DFT results

KNi10Si5 [P4/m] was studied in r2SCAN, where its shear modulus G equals 49 GPa and its E-modulus equals 117 GPa.
WPd [Pmma] was studied in PBEsol, where its shear modulus G equals 119 GPa and its E-modulus equals 313 GPa.
LiNi5Sn3 [P63/mcm] was studied in r2SCAN, where its shear modulus G equals 41 GPa and its E-modulus equals 111 GPa.
CoAl2 [Fd-3m] was studied in r2SCAN, where its shear modulus G equals 85 GPa and its E-modulus equals 212 GPa.
irarsite (IrAsS) [P213] was studied in r2SCAN+rVV10, where its shear modulus G equals 125 GPa and its E-modulus equals 307 GPa.
Within PBEsol, Nb31C32 [Pm-3m] is found to have a shear modulus G of 207 GPa and an E-modulus of 508 GPa.
Within r2SCAN+U, Ni29Ir2O32 [Cm] is found to have a shear modulus G of 97 GPa and an E-modulus of 252 GPa.
Mg3Sc6Hf2Te16 [R3m] was studied in r2SCAN+rVV10, where its shear modulus G equals 16 GPa and its E-modulus equals 43 GPa.
BaLaPd4GeSi3 [P4/mmm] was studied in r2SCAN, where its shear modulus G equals 38 GPa and its E-modulus equals 96 GPa.
Within r2SCAN+U, Ca4V2O9 [P-1] is found to have a shear modulus G of 30 GPa and an E-modulus of 77 GPa.
Mo2GeB2 [Pmmn] was studied in r2SCAN, where its shear modulus G equals 130 GPa and its E-modulus equals 323 GPa.
Within r2SCAN+rVV10, CsLa3SnTe3 [P2/m] is found to have a shear modulus G of 20 GPa and an E-modulus of 51 GPa.
Within r2SCAN+rVV10, KBaMg3As3 [P4/nmm] is found to have a shear modulus G of 21 GPa and an E-modulus of 54 GPa.
K9HC13O(OH)8 [P1] was studied in r2SCAN+rVV10, where its shear modulus G equals 21 GPa and its E-modulus equals 53 GPa.
Within r2SCAN, GeRuO4 [Cmmm] is found to have a shear modulus G of 132 GPa and an E-modulus of 340 GPa.
Within r2SCAN, NiGa2 [Fm-3m] is found to have a shear modulus G of 43 GPa and an E-modulus of 115 GPa.